Calculated properties

A Ti atom (in Cl2Ti; bonded to 2 Cl, and to 4 Mo of the surface) of reacted TiCl4 (split into Cl2Ti (on Mo) and 2 × Cl (on Mo)) on bare Mo(110) (coverage 0.89 per nm²) was studied in r²SCAN+rVV10 (remark: other products may be lower), where its bond length Ti-Cl equals 2.34 Å, its shortest bond length Ti-Mo (to the surface) equals 2.60 Å, its longest bond length Ti-Mo (to the surface) equals 3.01 Å and its height above the adsorbate-free surface's top heavy atom equals 2.1 Å.